[r2SCAN] TiMgSc₂C (P4/mmm, #123): interband ε2 (0.5 eV) = 30, interband ε2 (0.75 eV) = 22, interband ε2 (1 eV) = 21, interband ε2 (1.25 eV) = 21, interband ε2 (1.5 eV) = 15, interband ε2 (2 eV) = 17
[r2SCAN] Mn5Rh6Ga (Immm): energy of formation = -0.51 eV per atom